r²SCAN run on La5RuZn2 (Pbam, no. 55) finished: Zn NQCC (absolute value) = 10.5 MHz, position of the highest-frequency peak in the zinc NQR spectrum = 3.12 MHz
r²SCAN run on ScPdAl (P-62m, no. 189) finished: Sc-3d N(EF) per eV per Sc atom = 0.97, Pd-4d N(EF) per eV per Pd atom = 0.16, Al-3p N(EF) per eV per Al atom = 0.70
r²SCAN+rVV10 run on Cs2NiCrSe4 (C2/c, no. 15) finished: Ni NQCC (absolute value) = 37.7 MHz, position of the highest-frequency peak in the nickel NQR spectrum = 18.9 MHz, EFG Vzz (Cr) = -4.51 ×10²¹ V/m², EFG asymmetry parameter η at the Cr site = 0.34, Cr NQCC (absolute value) = 16.4 MHz, position of the highest-frequency peak in the chromium NQR spectrum = 8.34 MHz
r²SCAN run on LaY9Sc2 (P4/mmm) finished: formation energy from the elements = 0.08 eV atom⁻¹
r²SCAN+rVV10 run on Ti2Te3 (P-1, no. 2) finished: Ti-3d N(EF) per eV per Ti atom = 0.72, Te-5s N(EF) per eV per Te atom = 0.003, Te-5p N(EF) per eV per Te atom = 0.082
r²SCAN run on V4CAs2N (P-3m1, no. 164) finished: unscreened Drude ħω_p = 3.25 eV, smallest eigenvalue of the unscreened plasma frequency tensor = 3.13 eV, lowest volume plasmon energy Ep = 21.95 eV, localised surface plasmon Q factor (−ε1/ε2) for 633 nm light = 0.06, solar absorptance at zero transmittance = 42 %, VLT (10 nm film) = 24 %
r²SCAN run on Co7Pd (Fm-3m, no. 225) finished: ε2^inter(0.5 eV) = 95, ε2^inter(0.75 eV) = 60, ε2^inter(1 eV) = 35, ε2^inter(1.25 eV) = 27, ε2^inter(1.5 eV) = 18, ε2^inter(2 eV) = 18
r²SCAN+rVV10 run on La6SbAs3P2 (C2/m, no. 12) finished: B0 = 70 GPa
r²SCAN+rVV10 run on C12H32CuLi2O18 (P1, no. 1) finished: n(O 2p) per atom summed over filled states = 4.8, O 2p-band center vs. VBM (occupied states) = -4.80 eV
r²SCAN run on UPu2S5 (Pnma, no. 62) finished: mean atoms-in-molecules (AIM) basin volume for U = 18.5 Å³, mean atoms-in-molecules (AIM) basin volume for Pu = 19.9 Å³, mean atoms-in-molecules (AIM) basin volume for S = 23.6 Å³
r²SCAN run on MgZr4C2Bi (P-6m2, no. 187) finished: reflectivity for light of wavelength 450 nm = 39 %, reflectivity for light of wavelength 550 nm = 48 %, reflectivity for light of wavelength 633 nm = 53 %, reflectivity for light of wavelength 650 nm = 53 %
r²SCAN run on CaAg4Ga (F-43m, no. 216) finished: density of states at the Fermi level = 0.41 per eV per atom